| crystal | space group | system | functional | mean atomic volume [A^3/atom] |
|---|---|---|---|---|
| Ta2Si | I4/mcm | - | HSE03 | 16.0 |
| U₂AsPS₂ | #129 | periodic 2/2 multilayer | DFT (PBEsol) | 18.5 |
| MoHf₄ | #12 | - | MACE-MPA-0 (machine-learned potential) | 20.7 |
| MnCuNaTe₂ | #156 | - | BEEF-vdW | 26.5 |